Simulation summary

triclinic C9H21Cl2N3OPt [P-1] / r2SCAN+rVV10 / electron density-of-states effective mass 5.6 m₀ / effective density of states at the conduction band edge at 300 K 3.4e+20 cm^-3 / energy of the next conduction band above the lowest one 0.09 eV / m_dh* 20 m₀ / N_V (300 K) 2.2e+21 cm^-3 / ΔE(VB1–VB2) 0.34 eV
orthorhombic LuCuB5O10 [Ibam] / DFT (r2SCAN) / electron density-of-states effective mass 15 m₀ / effective density of states at the conduction band edge at 300 K 1.4e+21 cm^-3 / ΔE to next CB (same spin) 0.00 eV / energy of the opposite-spin conduction band minimum above the CBM 3.26 eV / valence-band hole effective mass 7.9 m₀ / m_dh* 4.5 m₀
CsNdNb2O7 [P4/mmm] / DFT (r2SCAN) / electron density-of-states effective mass 1.2 m₀ / effective density of states at the conduction band edge at 300 K 3.3e+19 cm^-3 / energy of the next conduction band above the lowest one 0.11 eV / valence-band hole effective mass 2.7 m₀ / m_dh* 5.2 m₀ / N_V (300 K) 3e+20 cm^-3
monoclinic C5H9ClN6O2 [P2_1] / r2SCAN+rVV10 / electron density-of-states effective mass 6.7 m₀ / effective density of states at the conduction band edge at 300 K 4.3e+20 cm^-3 / energy of the next conduction band above the lowest one 0.00 eV / valence-band hole effective mass 3.4 m₀ / m_dh* 5.6 m₀ / N_V (300 K) 3.3e+20 cm^-3
cubic Cs2MnGeBr6 [Fm-3m] / r2SCAN+U+rVV10 / electron density-of-states effective mass 0.84 m₀ / effective density of states at the conduction band edge at 300 K 1.9e+19 cm^-3 / ΔE to next CB (same spin) 0.67 eV / valence-band hole effective mass 1.3 m₀ / m_dh* 2.5 m₀ / N_V (300 K) 1e+20 cm^-3
triclinic CaCrP2O7 [P-1] / r2SCAN+U / electron density-of-states effective mass 16 m₀ / effective density of states at the conduction band edge at 300 K 1.6e+21 cm^-3 / ΔE to next CB (same spin) 0.19 eV / m_dh* 18 m₀ / N_V (300 K) 2e+21 cm^-3 / E(VB) − E(VB−1) in the spin channel of the valence-band maximum 0.00 eV
CsRbFe2Cl8 [C2/m] / r2SCAN+U+rVV10 / electron density-of-states effective mass 16 m₀ / effective density of states at the conduction band edge at 300 K 1.7e+21 cm^-3 / ΔE to next CB (same spin) 0.00 eV / valence-band hole effective mass 3.6 m₀ / m_dh* 4.0 m₀ / N_V (300 K) 2e+20 cm^-3
rhombohedral Cs4CdBi2 intermetallic [R-3m] / r2SCAN+rVV10 / electron density-of-states effective mass 0.25 m₀ / effective density of states at the conduction band edge at 300 K 3.2e+18 cm^-3 / energy of the next conduction band above the lowest one 1.11 eV / valence-band hole effective mass 1.6 m₀ / m_dh* 3.1 m₀ / N_V (300 K) 1.3e+20 cm^-3
tetragonal cadmium beryllium selenide CdBeSe2 [I-42d] / DFT (r2SCAN) / electron density-of-states effective mass 0.19 m₀ / effective density of states at the conduction band edge at 300 K 2.1e+18 cm^-3 / energy of the next conduction band above the lowest one 0.71 eV / valence-band hole effective mass 0.71 m₀ / m_dh* 0.84 m₀ / N_V (300 K) 1.9e+19 cm^-3
tetragonal cadmium indium tin bromide CdIn2SnBr6 [P4mm] / r2SCAN+rVV10 / electron density-of-states effective mass 0.70 m₀ / effective density of states at the conduction band edge at 300 K 1.5e+19 cm^-3 / energy of the next conduction band above the lowest one 1.36 eV / valence-band hole effective mass 0.37 m₀ / m_dh* 0.42 m₀ / N_V (300 K) 6.7e+18 cm^-3
triclinic CaB3O3(OH)5·H2O [P-1] / r2SCAN+rVV10 / electron density-of-states effective mass 0.61 m₀ / effective density of states at the conduction band edge at 300 K 1.2e+19 cm^-3 / energy of the next conduction band above the lowest one 1.65 eV / valence-band hole effective mass 22 m₀ / m_dh* 20 m₀ / N_V (300 K) 2.3e+21 cm^-3
trigonal Sr2H3Br [P-3m1] / DFT (r2SCAN) / electron density-of-states effective mass 1.2 m₀ / effective density of states at the conduction band edge at 300 K 3.4e+19 cm^-3 / energy of the next conduction band above the lowest one 0.55 eV / valence-band hole effective mass 0.40 m₀ / m_dh* 0.60 m₀ / N_V (300 K) 1.2e+19 cm^-3
CsLi2Ca2Br7 [I4/mmm] / r2SCAN+rVV10 / electron density-of-states effective mass 1.4 m₀ / effective density of states at the conduction band edge at 300 K 4.2e+19 cm^-3 / energy of the next conduction band above the lowest one 0.00 eV / valence-band hole effective mass 2.1 m₀ / m_dh* 4.3 m₀ / N_V (300 K) 2.2e+20 cm^-3
monoclinic strontium zinc uranium oxide SrZnUO5 [C2/c] / DFT (r2SCAN) / electron density-of-states effective mass 38 m₀ / effective density of states at the conduction band edge at 300 K 6e+21 cm^-3 / energy of the next conduction band above the lowest one 0.00 eV / valence-band hole effective mass 1.5 m₀ / m_dh* 2.1 m₀ / N_V (300 K) 7.4e+19 cm^-3
monoclinic sodium indium zirconium sulfide Na2In2ZrS6 [C2/m] / DFT (r2SCAN) / electron density-of-states effective mass 2.7 m₀ / effective density of states at the conduction band edge at 300 K 1.1e+20 cm^-3 / energy of the next conduction band above the lowest one 0.90 eV / valence-band hole effective mass 1.3 m₀ / m_dh* 3.7 m₀ / N_V (300 K) 1.8e+20 cm^-3
LiSrWF8 [I-4] / r2SCAN+U / electron density-of-states effective mass 5.5 m₀ / effective density of states at the conduction band edge at 300 K 3.3e+20 cm^-3 / ΔE to next CB (same spin) 1.26 eV / energy of the opposite-spin conduction band minimum above the CBM 0.46 eV / valence-band hole effective mass 26 m₀ / m_dh* 15 m₀
trigonal BaTlBi intermetallic [P3m1] / r2SCAN+rVV10 / electron density-of-states effective mass 1.3 m₀ / effective density of states at the conduction band edge at 300 K 3.5e+19 cm^-3 / energy of the next conduction band above the lowest one 0.60 eV / valence-band hole effective mass 0.36 m₀ / m_dh* 1.7 m₀ / N_V (300 K) 5.3e+19 cm^-3
orthorhombic vanadium fluoride VF4 [Pnnm] / r2SCAN+U+rVV10 / electron density-of-states effective mass 16 m₀ / effective density of states at the conduction band edge at 300 K 1.6e+21 cm^-3 / ΔE to next CB (same spin) 0.00 eV / valence-band hole effective mass 23 m₀ / m_dh* 21 m₀ / N_V (300 K) 2.4e+21 cm^-3
monoclinic C10H16Cl2N2O4 [P2_1/c] / r2SCAN+rVV10 / electron density-of-states effective mass 24 m₀ / effective density of states at the conduction band edge at 300 K 3e+21 cm^-3 / energy of the next conduction band above the lowest one 0.00 eV / valence-band hole effective mass 9.2 m₀ / m_dh* 8.3 m₀ / N_V (300 K) 6e+20 cm^-3
hexagonal Ca5V3O12Cl [P6_3/m] / DFT (r2SCAN) / electron density-of-states effective mass 12 m₀ / effective density of states at the conduction band edge at 300 K 1.1e+21 cm^-3 / energy of the next conduction band above the lowest one 0.00 eV / valence-band hole effective mass 6.1 m₀ / m_dh* 8.6 m₀ / N_V (300 K) 6.4e+20 cm^-3
rhombohedral Na2Ca(CO3)2 [R-3] / DFT (r2SCAN) / electron density-of-states effective mass 1.3 m₀ / effective density of states at the conduction band edge at 300 K 3.9e+19 cm^-3 / energy of the next conduction band above the lowest one 0.04 eV / valence-band hole effective mass 7.4 m₀ / m_dh* 12 m₀ / N_V (300 K) 1e+21 cm^-3
monoclinic C5H5BO4 [P2_1/c] / r2SCAN+rVV10 / electron density-of-states effective mass 11 m₀ / effective density of states at the conduction band edge at 300 K 8.9e+20 cm^-3 / energy of the next conduction band above the lowest one 0.00 eV / valence-band hole effective mass 2.5 m₀ / m_dh* 4.6 m₀ / N_V (300 K) 2.5e+20 cm^-3
trigonal strontium indium aluminum fluoride SrInAlF6 [P312] / DFT (r2SCAN) / electron density-of-states effective mass 2.1 m₀ / effective density of states at the conduction band edge at 300 K 7.6e+19 cm^-3 / energy of the next conduction band above the lowest one 0.95 eV / valence-band hole effective mass 2.4 m₀ / m_dh* 3.6 m₀ / N_V (300 K) 1.7e+20 cm^-3
monoclinic sodium neptunium oxide Na4NpO4 [C2/m] / DFT (r2SCAN) / electron density-of-states effective mass 0.79 m₀ / effective density of states at the conduction band edge at 300 K 1.8e+19 cm^-3 / ΔE to next CB (same spin) 1.08 eV / m_dh* 26 m₀ / N_V (300 K) 3.3e+21 cm^-3 / E(VB) − E(VB−1) in the spin channel of the valence-band maximum 0.00 eV